{"formula": "LaAlTeSe", "sg": "Pm", "case": "[010] axis strained by -2.25%, remaining dimensions unchanged", "xc": "r²SCAN", "ΔE vs. the undeformed cell [meV/atom]": 4.405, "σ_uniaxial (tensile > 0) [GPa]": -2.286}
{"formula": "Ga6P2AsSb3", "sg": "P3m1", "case": "(0001) in-plane biaxial strain of +1%", "xc": "r²SCAN", "ΔE vs. the undeformed cell [meV/atom]": 1.988, "⟨σ∥⟩ (tension positive) [GPa]": 1.393}
{"formula": "ordered MoOI0.5Cl3.5", "sg": "P1", "case": "(100) in-plane biaxial strain of +1.5%", "xc": "rev-vdW-DF2", "ΔE vs. the undeformed cell [meV/atom]": 0.999, "⟨σ∥⟩ (tension positive) [GPa]": 0.587}
{"formula": "SnSi4Ge4C", "sg": "Cm", "case": "(100) in-plane biaxial strain of +1.5%", "xc": "r2SCAN+SOC", "ΔE vs. the undeformed cell [meV/atom]": 5.230, "⟨σ∥⟩ (tension positive) [GPa]": 2.749}
{"formula": "Sn7S2Se2Te3", "sg": "R-3m", "case": "+2.4% biaxial strain in (0001), no Poisson relaxation", "xc": "PBEsol", "ΔE vs. the undeformed cell [meV/atom]": 11.21, "⟨σ∥⟩ (tension positive) [GPa]": 2.635}
{"formula": "Si4CSn3", "sg": "Pmm2", "case": "(001) in-plane biaxial strain of -1%", "xc": "PET-MAD-S 1.6 (machine-learned potential)", "ΔE vs. the undeformed cell [meV/atom]": 1.634, "⟨σ∥⟩ (tension positive) [GPa]": -1.198}
{"formula": "coesite (silicon dioxide)", "case": "(010) in-plane biaxial strain of -0.8%", "xc": "non-SCC DFTB (tight binding)", "ΔE vs. the undeformed cell [meV/atom]": 1.083, "⟨σ∥⟩ (tension positive) [GPa]": -1.905}
{"formula": "alpha-titanium aluminum carbide 312", "case": "(11-20) in-plane biaxial strain of -1%", "xc": "PET-MAD-S 1.6 (machine-learned potential)", "ΔE vs. the undeformed cell [meV/atom]": 2.764, "⟨σ∥⟩ (tension positive) [GPa]": -3.623}
{"formula": "zinc metasilicate", "sg": "Ibam", "case": "[001] axis strained by +2%, remaining dimensions unchanged", "xc": "PBEsol", "ΔE vs. the undeformed cell [meV/atom]": 5.289, "σ_uniaxial (tensile > 0) [GPa]": 5.990}
{"formula": "TiNb2Ru4Al", "sg": "R-3m", "case": "(0001) in-plane biaxial strain of +2%", "xc": "SevenNet-0 (machine-learned potential)", "ΔE vs. the undeformed cell [meV/atom]": 6.763, "⟨σ∥⟩ (tension positive) [GPa]": 3.464}
{"formula": "PtNi", "sg": "Pmmn", "case": "under uniaxial strain of -1% in the [001] direction", "xc": "CHGNet 0.3.0 (machine-learned potential)", "ΔE vs. the undeformed cell [meV/atom]": 0.481, "σ_uniaxial (tensile > 0) [GPa]": -1.208}
{"formula": "Ag2O3", "sg": "Fdd2", "case": "-1% biaxial strain in the (100) plane", "xc": "MACE-MPA-0 (machine-learned potential)", "ΔE vs. the undeformed cell [meV/atom]": 0.818, "⟨σ∥⟩ (tension positive) [GPa]": -1.009}
{"formula": "ordered In0.5Al0.5As", "sg": "P3m1", "case": "-3% biaxial strain in (11-20), no Poisson relaxation", "xc": "r²SCAN", "ΔE vs. the undeformed cell [meV/atom]": 24.29, "⟨σ∥⟩ (tension positive) [GPa]": -5.378}
{"formula": "half-Heusler YNiBi", "case": "(001) in-plane biaxial strain of +2%", "xc": "r²SCAN", "ΔE vs. the undeformed cell [meV/atom]": 10.47, "⟨σ∥⟩ (tension positive) [GPa]": 3.699}
{"formula": "MgLaPtIn3", "sg": "Pmma", "case": "-4.5% biaxial strain in the (001) plane, other dimensions held", "xc": "MACE-MPA-0 (machine-learned potential)", "ΔE vs. the undeformed cell [meV/atom]": 53.20, "⟨σ∥⟩ (tension positive) [GPa]": -8.940}
{"formula": "Hg3Zn3Se4Te2", "sg": "P3m1", "case": "+2% biaxial strain in the (0001) plane", "xc": "PET-MAD-S 1.6 (machine-learned potential)", "ΔE vs. the undeformed cell [meV/atom]": 5.640, "⟨σ∥⟩ (tension positive) [GPa]": 1.595}